Simulation summary

[r2SCAN] Sr2Zn5Si3 (P4mm): plasma frequency anisotropy ωp,mid/ωp,max along the principal axes = 1, fraction of incident solar radiation absorbed by a flat surface = 48 %, visible light transmittance of a film 200 nm thick = 0.00 %, plasmonic quality factor −ε1/ε2 at 555 nm = 0.00, reflectance R at λ = 555 nm = 47 %, reflectance difference between polarizations at 555 nm = 9 points
[r2SCAN] Hf2Zr3N4 (P-3m1): plasma frequency anisotropy ωp,mid/ωp,max along the principal axes = 1, fraction of incident solar radiation absorbed by a flat surface = 36 %, visible light transmittance of a film 10 nm thick = 44 %, plasmonic quality factor −ε1/ε2 at 633 nm = 0.82, reflectance R at λ = 633 nm = 62 %, reflectance difference between polarizations at 633 nm = 12 points
[r2SCAN] TaW7 (P4/mmm): plasma frequency anisotropy ωp,mid/ωp,max along the principal axes = 1, fraction of incident solar radiation absorbed by a flat surface = 38 %, visible light transmittance of a film 200 nm thick = 0.00 %, plasmonic quality factor −ε1/ε2 at 555 nm = 0.00, reflectance R at λ = 555 nm = 54 %, reflectance difference between polarizations at 555 nm = 1 points
[r2SCAN] ZrSiS (P4/nmm): plasma frequency anisotropy ωp,mid/ωp,max along the principal axes = 1, fraction of incident solar radiation absorbed by a flat surface = 54 %, visible light transmittance of a film 10 nm thick = 29 %, plasmonic quality factor −ε1/ε2 at 633 nm = 0.00, reflectance R at λ = 633 nm = 44 %, reflectance difference between polarizations at 633 nm = 1 points